First-principles data

Cu2InGaO4 (space group R-3m, rhombohedral), on the lattice of Cu2InAlO4
functional: PBEsol
calculated bandgap: 0.57 eV

hexagonal La2O2S (space group P-3m1, trigonal)
functional: GW (G0W0@PBE)
calculated bandgap: 4.58 eV